Simulation summary

barium carbide (BaC2) in C2/c, monoclinic
functional: PBEsol
calculated Eg^dir: 1.994 eV

Hg3SSeTe in P3m1, trigonal
functional: PBE
lowest optical phonon frequency at Γ (imaginary shown as negative): 18.30 cm⁻¹

LaIrGe in I41md, -1.6% uniaxial strain along [001]
functional: PBEsol
density of electronic states g(E) within roughly 0.2 eV on either side of the Fermi level: 0.489 states/eV per atom
strain energy per atom: 1.545 meV atom⁻¹
uniaxial stress (tension positive): -1.777 GPa

Bi3SbTe6, isolated sheet
functional: PBEsol
IP: 5.26 eV